## Ge3SiC6 (space group R3m, no. 160)
vdW-DF results
density of states N(E) averaged over approximately EF ± 0.2 eV: 0.134 states/eV per atom

## Fe10CoPd (space group C2/m, no. 12), +2% uniaxial strain parallel to [010]
DFT-PBEsol results
V/N: 12 A^3/atom

## Y5FeAg4 (space group P4/mmm, no. 123)
DFT-HSE06 results
theoretical VBM–CBM gap: 0.0 eV

## hcp Fe, +3% uniaxial strain parallel to [1-100]
DFT-r2SCAN results
average strain perpendicular to the loading direction: -0.639 %

## Rb2CuPo2 (space group Ibam), +1% biaxial strain in the (001) plane
DFT-r2SCAN results
theoretical VBM–CBM gap: 0.0 eV

## BaY2S2 (space group I4/mmm, no. 139)
SevenNet-l3i5 (machine-learned potential) results
remark: doubtful: it relaxed to a cell whose proportions differ from the given one's by over 8%
V/N: 28 A^3/atom

## Ag5PdSn2 (space group R3m, no. 160)
DFT-r2SCAN results
remark: doubtful: it includes the strain energy of another functional's geometry
enthalpy of formation: 0.0 eV atom⁻¹

## TiMo3W2PtCu (space group Pm, no. 6)
PET-OMat-S (machine-learned potential) results
incompressibility: 222 GPa